Simulation summary

We ran r²SCAN+rVV10 shifted to the HSE06 gap on K3IBr2 (P-3m1) and found that its onset of direct absorption at 1 per μm is 4.99 eV, its theoretical onset above band gap is 0.14 eV, its onset of direct absorption at 10 per μm is 6.17 eV, its direct absorption at 589 nm is 0.00 per μm and its efficiency of an ideal solar cell 0.5 μm thick by direct absorption is 0.0 %.
We ran r²SCAN+rVV10 shifted to the HSE06 gap on KPbSCl (R3m) and found that its onset of direct absorption at 1 per μm is 3.24 eV, its theoretical onset above band gap is 0.18 eV, its onset of direct absorption at 10 per μm is 3.92 eV, its direct absorption at 589 nm is 0.00 per μm and its efficiency of an ideal solar cell 0.5 μm thick by direct absorption is 2.3 %.